With r2SCAN molecular dynamics, we obtain for one impact of a neutral 5 eV H atom on bare W(110) (incident along the normal, on a line that passes 0.87 Å from W at the top and 0.84 Å from W 2.1 Å below the top, slab at 0 K, depths below the host's highest atom, negative above it) (remark: one trajectory, not a mean; leaves out the loss to the electrons, which may be larger) a depth of the impinging particle after 9.5 fs of simulation time of -0.42 Å, a depth of the impinging particle after 11.5 fs of simulation time of -0.42 Å, a depth of the impinging particle after 16.7 fs of simulation time of -1.20 Å, a depth of the impinging particle after 21.9 fs of simulation time of -2.26 Å, a depth of the impinging particle after 29.7 fs of simulation time of -3.18 Å and a depth of the impinging particle after 35.8 fs of simulation time of -3.66 Å.